DFT results

Task: estimate the r2SCAN-L result for Nb substituting for Ta in HfTaN in P4/nmm (1 in 8) (remark: doubtful: it includes the strain energy of another functional's geometry).
Answer: ΔE$_{sub}$ -0.03 eV

Q: What does PBEsol+D3(BJ) give for Se$_{\mathrm{F}}$ in K$_3$H$_2$F in Immm, orthorhombic (substitution level 1/5) (remark: doubtful: it includes the strain energy of another functional's geometry)?
A: The ΔE$_{sub}$ is 5.57 eV.

Task: estimate the r2SCAN+SOC result for Mg$_{\mathrm{In}}$ in Ca$_2$Zn$_2$In in P4/mbm, tetragonal (substitution level 1/6) (remark: doubtful: it includes the strain energy of another functional's geometry).
Answer: ΔE$_{sub}$ 0.68 eV

Task: estimate the SevenNet-0 (machine-learned potential) result for F$_{\mathrm{B}}$ in Hf$_4$BC$_3$ in Pm$\bar{3}$m, cubic (substitution level 1/4).
Answer: ΔE$_{sub}$ -3.54 eV